Simulation summary

rhombohedral Au2Pd(10-11) slab in R-3m, no. 166, d_slab = 3.7 Å by SG4 (remark: doubtful: it includes the strain energy of another functional's geometry) → surface formation energy 1.56 J m-2
Zr3Mn3Ge2Si in P-62m, (10-10) surface, 22.7 Å film by DFT (PBEsol) → average nearest-neighbor distance 2.544 Å, geometric slab thickness excluding atomic radii 21.36 Å, minimum atomic pair distance r_min 2.382 Å